Task: estimate the r2SCAN result for an O vacancy near the interface of monoclinic HfO2 with its (001) face on amorphous SiO2 (depth 1.5 Å into m-HfO2 measured from interface 1, 3 Hf neighbours) (remark: one site in one model; the same calculation in HSE06 missed its lab check).
Answer: trap energy above the monoclinic HfO2 valence band, +2/+1 transition 2.59 eV and trap energy above the monoclinic HfO2 valence band, +1/0 transition 3.27 eV